Computed values

formula  symmetry  case  method  work function Φ [eV]
CaNi2Al8  #55  (010) surface plane, terminated by Al over CaAl  r²SCAN  4.1
Y3ZrZn4  P4/mmm  (001) surface, ending in Y over Zn and Zr  r²SCAN  3.2
Ag2HgSnTe4  I-42m  (110) surface, ending in HgSnTe2 over Ag2Te2  r2SCAN+rVV10  5.2
Y3Mg5  #65  (001) surface plane, terminated by Y2Mg2 over YMg3  r²SCAN  3.5